DFT results

* NbRu2Cu in P4/mmm, on the lattice of NbRu2Pt: optB88-vdW density of states within about 0.2 eV of the Fermi level 1.103 states/eV per atom, mean Fermi velocity 3.121 10⁵ m/s
* V3Te4 in C2/m: BEEF-vdW density of states within about 0.2 eV of the Fermi level 0.701 states/eV per atom, spin polarisation near the Fermi level 19.20 %, largest spin moment on one atom 1.809 μB
* Ni2CuAl3 in P3m1, no. 156, in the Ni2AgAl3 lattice: r2SCAN+rVV10 density of states within about 0.2 eV of the Fermi level 0.455 states/eV per atom
* Mg2Hg2S3Te in Pmmm, no. 47: DFT (r2SCAN) density of states within about 0.2 eV of the Fermi level 0.151 states/eV per atom